Calculated properties

Ti (hcp) bicrystal with a (10-14) symmetric tilt boundary, rotation axis [1-210] by r²SCAN (remark: not checked against measurements) => ideal work of cleavage of the bulk crystal on the GB planes 4.33 J m⁻²